Calculated properties

Task: estimate the r2SCAN result for a neutral vacancy on the Te sublattice (next to 4 Bi and 2 In) in tetragonal InBi<sub>3</sub>Te<sub>4</sub> (space group I4/mmm, no. 139) (40-atom cell, from the pure elements).
Answer: ΔE<sub>f</sub> 0.2 eV

Task: estimate the PBEsol result for the (100) surface of Mg2CdZn2Se5 (space group Imm2) (6.2 Å film).
Answer: ionization potential 5.8 eV